According to vdW-DF3-opt2, La3Y2ScTe6 in C2/m has a density of states within about 0.4 eV of the Fermi level of 0.670 states/eV per atom. According to HSE06 hybrid DFT, Al_{Ge} (next to 5 Ge, 2 Mo and 3 Ti) in TiMo2Ge6 in C222 (1 in 24) has a density of states within about 0.4 eV of the Fermi level of 0.261 states/eV per atom. According to TASK, Vac_{Hf}^0 in HfZrGe2As2 in P4mm (24-atom cell) has a density of states within about 0.4 eV of the Fermi level of 0.418 states/eV per atom. At the GGA-PBEsol level, Ca substituting for Sc (8-fold site) in Sc5Si3 in P63/mcm (1 in 30) shows a density of states within about 0.4 eV of the Fermi level of 0.680 states/eV per atom. According to GGA-PBEsol, TaN in P-62m has a density of states within about 0.4 eV of the Fermi level of 0.112 states/eV per atom. According to TM, Si_{Ru} in orthorhombic RuB2 (1 in 8) has a density of states within about 0.4 eV of the Fermi level of 0.257 states/eV per atom. At the HSEsol level, Vac_{Co}^0 (site 7 of 13) in Co13Pd in Cm (42-atom cell) (remark: doubtful: the run may have ended in a false, metastable or unconverged electronic or spin state) shows a density of states within about 0.4 eV of the Fermi level of 0.320 states/eV per atom, a spin polarisation near the Fermi level of -42.61 %, a net spin moment of the cell of 74.08 μB and a largest spin moment on one atom of 2.136 μB. According to BEEF-vdW, Al substituting for S (3-fold site) in Sb2AsS2 in C2/m (12.5% Al) has a density of states within about 0.4 eV of the Fermi level of 0.225 states/eV per atom. According to HISS, Si_{Au} in NbAu2 in P6/mmm (1 in 18) has a density of states within about 0.4 eV of the Fermi level of 0.342 states/eV per atom. At the SCAN+rVV10 level, Ta4ScV7 in Cmm2 (close pair) (remark: doubtful: the average over energy may be far from the value at the Fermi level itself, and can even change the other way) shows a density of states within about 0.4 eV of the Fermi level of 1.286 states/eV per atom. At the r2SCAN+SOC level, Sc3Ir6Al2Ga19 in P1 (far pair) shows a density of states within about 0.4 eV of the Fermi level of 0.390 states/eV per atom. At the r2SCAN meta-GGA level, As_{Se} in BeCu2GeSe4 in I-42m (1 in 16) shows a density of states within about 0.4 eV of the Fermi level of 0.231 states/eV per atom. According to BEEF-vdW, Y_{Zn}^0 (14-fold site) in MgY3Zn4 in R-3m (32-atom cell) has a density of states within about 0.4 eV of the Fermi level of 0.738 states/eV per atom. At the GGA-PBEsol level, In substituting for Au (site 2 of 2) in TaAu4 in C2/m (1 in 24) shows a density of states within about 0.4 eV of the Fermi level of 0.639 states/eV per atom. At the r2SCAN meta-GGA level, Cs substituting for Ba in BaRhCu2 in R3m (1 in 8) shows a density of states within about 0.4 eV of the Fermi level of 0.518 states/eV per atom. At the optB88-vdW level, Ca4La3YIr4Zn4 in C2 shows a density of states within about 0.4 eV of the Fermi level of 0.651 states/eV per atom. At the rev-vdW-DF2 level, Pd substituting for Al (site 2 of 2) in D022 TiAl3 in I4/mmm (1 in 27) shows a density of states within about 0.4 eV of the Fermi level of 0.552 states/eV per atom. According to rSCAN, Ca_{Mg}^0 (next to 2 Ca and 10 Mg) in CaMg14Zr in P-6m2 (32-atom cell) has a density of states within about 0.4 eV of the Fermi level of 0.527 states/eV per atom. According to MS-PBEl, Hf3CoSi3 in C2/m (remark: doubtful: the average over energy may be far from the value at the Fermi level itself, and can even change the other way) has a density of states within about 0.4 eV of the Fermi level of 0.482 states/eV per atom. At the GGA-PBEsol level, Pt_{Sn} in paolovite (Pd2Sn) (1 in 8) (remark: doubtful: the average over energy may be far from the value at the Fermi level itself, and can even change the other way) shows a density of states within about 0.4 eV of the Fermi level of 0.380 states/eV per atom. At the r2SCAN meta-GGA level, a neutral N interstitial in NpAl2 in Fd-3m (24-atom cell) (remark: doubtful: the cells may be in different spin or electronic states, so their differences needn't come from the stated change) shows a density of states within about 0.4 eV of the Fermi level of 0.757 states/eV per atom, a spin polarisation near the Fermi level of 12.45 %, a net spin moment of the cell of 26.33 μB and a largest spin moment on one atom of 3.501 μB. According to WC, Ca4Bi2Sb in I-42d has a density of states within about 0.4 eV of the Fermi level of 0.599 states/eV per atom. At the OFR2 level, UFe8Al4 in I4/mmm (remark: doubtful) shows a density of states within about 0.4 eV of the Fermi level of 0.950 states/eV per atom, a spin polarisation near the Fermi level of -21.41 % and a largest spin moment on one atom of 2.069 μB. At the r2SCAN+D3(BJ) level, S substituting for I (site 1 of 2) in H2I3 in Fdd2 (1 in 18) (remark: doubtful) shows a density of states within about 0.4 eV of the Fermi level of 0.395 states/eV per atom.